Calculated properties

AMSET without the carriers' screening of phonons (r2SCAN's bands fitted to HSE06's, with spin-orbit coupling) run on CsNaSn2Sb2 (space group R-3m) finished: share of polar phonons in the pure crystal's scattering of electrons at 600 K = 90 %, ratio of the best axis's peak power factor with electrons at 600 K by AMSET to the worst axis's at that doping = 1.9, peak power factor with electrons at 600 K by AMSET along the best axis = 45.7 μW/(cm K²), conductivity with 10¹⁹ electrons per cm³ at 600 K by AMSET = 99 S/cm, mobility with 10¹⁹ electrons per cm³ at 600 K by AMSET = 61 cm²/(V s)